CH3C(O)CHCHCHCH* dissociation to CH3C(O)CHCHCHC* + H* at the (0001) surface of ruthenium
functional: RPBE//rev-vdW-DF2
remark: not checked against measurements
energy of reaction with all species adsorbed separately: -0.31 eV